Computed values

NiPt in #166
functional: PBEsol
volume: 13.0 Å³/atom

Zr₂VN₃ in #71
functional: HSE06
volume: 11.3 Å³/atom

Cs2CaMgBi2 in P-4m2
functional: r2SCAN
volume: 42.0 Å³/atom

LiNbPtHg in #216
functional: rSCAN
volume: 16.2 Å³/atom